Calculated properties

DFT (r2SCAN) gives a (30$\bar{1}$)-oriented Ir$_{2}$Rh$_{5}$Ta$_{4}$Hf$_{2}$Sb$_{7}$ surface (C2, No. 5) a surface energy of 1.72 J/m².

r²SCAN+rVV10 predicts that a (10$\bar{1}$1)-oriented Y$_{2}$Ca$_{2}$O$_{5}$ surface (P6$_{3}$mc, No. 186) (remark: perhaps lowered by a distortion) has a surface energy of 1.66 J/m².

DFT (r2SCAN) predicts that a (11$\bar{1}$)-oriented Sn$_{2}$Sr$_{6}$O surface (P2$_{1}$/c, No. 14) (remark: may be polar) has a surface energy of 0.61 J/m².

r²SCAN+rVV10 predicts that a (20$\bar{2}$1)-oriented ArHgXe$_{34}$ surface (P$\bar{6}$m2, No. 187) has a surface energy of 0.07 J/m².

r²SCAN+rVV10 gives a (100)-oriented Ag$_{2}$SrGeS$_{4}$ surface (I222, No. 23) a surface energy of 0.45 J/m².

DFT (r2SCAN) predicts that a (110)-oriented AlGa$_{7}$P$_{8}$ surface (F$\bar{4}$3m, No. 216) has a surface energy of 0.93 J/m².

r²SCAN+U gives a (100)-oriented CrGaO$_{3}$ surface (C2/c, No. 15) a surface energy of 1.27 J/m².

DFT (r2SCAN) gives the (100) surface of MgTa2O6 (P42/mnm) a surface energy of 1.29 J/m².

DFT (r2SCAN) predicts that a (01$\bar{1}$8)-oriented Au$_{2}$Ta$_{9}$ surface (R$\bar{3}$m, No. 166) has a surface energy of 2.39 J/m².

DFT (r2SCAN) gives a (10$\bar{1}$4)-oriented W$_{5}$N$_{8}$ surface (P6$_{3}$/mmc, No. 194) a surface energy of 1.47 J/m².

DFT (r2SCAN) gives a (210)-oriented GaSc$_{2}$Si$_{2}$ surface (P4/mbm, No. 127) a surface energy of 1.13 J/m².

DFT-PBEsol gives a (10$\bar{1}$0)-oriented WTaHf$_{3}$Si$_{3}$N surface (P$\bar{3}$1m, No. 162) a surface energy of 2.42 J/m².

DFT (r2SCAN) predicts that a (210)-oriented ZnAu$_{3}$ surface (Cmce, No. 64) has a surface energy of 0.94 J/m².

DFT (r2SCAN) predicts that a (010)-oriented TcMo$_{16}$Zn$_{6}$NaO$_{56}$ surface (P1, No. 1) (remark: may be polar) has a surface energy of 0.28 J/m².

DFT (r2SCAN) gives a (011)-oriented orthorhombic WP surface a surface energy of 1.72 J/m².

r²SCAN+rVV10 predicts that a (20$\bar{1}$)-oriented CdTl$_{3}$ICl$_{4}$ surface (C2/m, No. 12) has a surface energy of 0.19 J/m².